DFT results

| Crystal | Symmetry | Case | Functional | Remark | Result |
|---|---|---|---|---|---|
| B1 N1 | Fmm2 | -2.4% uniaxial strain along [100] | r²SCAN+rVV10 | - | directional harmonic mean hole mass ⟨1/mh*⟩⁻¹ 0.914 mₑ; strain-induced change in total energy 14.75 meV atom⁻¹; axial stress under uniaxial loading (tensile positive) -22.26 GPa |
| Cd2 S4 Se1 Zn3 | R3m | at 0.5 GPa | r²SCAN+rVV10 | - | directional harmonic mean hole mass ⟨1/mh*⟩⁻¹ 0.364 mₑ |
| Ga1 In5 P6 | P3m1 | - | GGA-PBE | - | directional harmonic mean hole mass ⟨1/mh*⟩⁻¹ 0.123 mₑ |
| Hf2 O6 Pb1 Sr1 | P4/mmm | - | GGA-PBEsol | doubtful | directional harmonic mean hole mass ⟨1/mh*⟩⁻¹ 1.475 mₑ |
| Ge1 Mg2 N4 Si1 | Pc | +3.6% uniaxial strain along [100], other dimensions held | GGA-PBEsol | - | directional harmonic mean hole mass ⟨1/mh*⟩⁻¹ 1.753 mₑ; axial stress under uniaxial loading (tensile positive) 10.47 GPa |
| Ag1 O1 Rb1 | I4/mmm | -1.5% biaxial strain in the (100) plane | GGA-PBEsol | doubtful | directional harmonic mean hole mass ⟨1/mh*⟩⁻¹ 3.577 mₑ |
| As2 S2 Se1 | - | two-dimensional crystal, +1% biaxial strain in its plane | GGA-PBE | - | directional harmonic mean hole mass ⟨1/mh*⟩⁻¹ 0.946 mₑ; strain-induced change in total energy 0.676 meV atom⁻¹; average in-plane stress (tensile positive) 0.222 N/m |
| WMoO4 | Cm | at 3 GPa | DFT-LDA | - | directional harmonic mean hole mass ⟨1/mh*⟩⁻¹ 0.420 mₑ |
| Ba3 O9 Sn1 Ti2 | Cmmm | - | GGA-PBE | doubtful | directional harmonic mean hole mass ⟨1/mh*⟩⁻¹ 1.245 mₑ |
| ordered MoSe₀.₇₅S₁.₂₅ | Cm | -1.2% biaxial strain in the (100) plane | r²SCAN+D3(BJ) | - | directional harmonic mean hole mass ⟨1/mh*⟩⁻¹ 0.877 mₑ; strain-induced change in total energy 4.900 meV atom⁻¹; avg. in-plane stress (+ = tension) -3.325 GPa |
| ordered HfS₁.₂Se₀.₈ | Cm | -3% biaxial strain in the (001) plane | rev-vdW-DF2 | doubtful: the gap is so narrow that the bands may be inverted | directional harmonic mean hole mass ⟨1/mh*⟩⁻¹ 0.263 mₑ |
| Cd1 Hg1 S3 Zn1 | Imm2 | +4.5% shear strain between [001] and [100] | GGA-PBE | - | directional harmonic mean hole mass ⟨1/mh*⟩⁻¹ 0.212 mₑ; strain-induced change in total energy 4.291 meV atom⁻¹; shear stress 1.268 GPa |
| O6 Pb2 Sn1 Ti1 | Pmm2 | +1.5% biaxial strain in the (010) plane | vdW-DF-cx | - | directional harmonic mean hole mass ⟨1/mh*⟩⁻¹ 0.616 mₑ |
| NbOCl3 | P42/mnm | - | rSCAN | doubtful | directional harmonic mean hole mass ⟨1/mh*⟩⁻¹ 1.802 mₑ |
| Hf2ZrSnO8 | P1 | - | r²SCAN | doubtful | directional harmonic mean hole mass ⟨1/mh*⟩⁻¹ 2.642 mₑ |
| Bi1 Na1 Se1 Te1 | P3m1 | - | GGA-PBE | - | directional harmonic mean hole mass ⟨1/mh*⟩⁻¹ 0.257 mₑ |